Calculated properties

Compound, System, Theory, Remark, Nuclear quadrupole coupling constant C_Q of ¹⁷O [MHz], EFG asymmetry parameter η
amorphous InGaZnO₄ (a-InGaZnO₄), "O atom (bonded to 1 In, 1 Ga and 2 Zn; 2.34 Å from the defect) at interstitial H (charge -1; as H on metal; nearest metals Zn at 1.6 Å, Zn at 1.8 Å, Ga at 2.6 Å, Zn at 2.7 Å and In at 3.2 Å)", r²SCAN, such values missed their lab check; a learned potential made the glass; usually not the lowest form at this charge, -3.00, 0.37